First-principles data

CsBe4As3 in No. 123 by HSE06 => mean atomic volume 19 A^3/atom